Computed values

An In atom (bonded to 5 O; 2.75 Å from the defect) at an O vacancy holding two H (charge +2; as one H on metal and a hydroxyl; the missing O was bonded to 1 Ga and 2 Zn; nearest metals Ga at 1.8 Å, Zn at 2.5 Å, Zn at 2.8 Å, In at 3.1 Å and Ga at 3.7 Å) in underdense amorphous InGaZnO$_4$ of density 4.75 g/cm³ was studied in HSE06 on r2SCAN geometries (remark: such values missed their lab check, which had only other elements; a learned potential made the glass), where its ¹¹⁵In NQCC (C_Q) equals 212 MHz.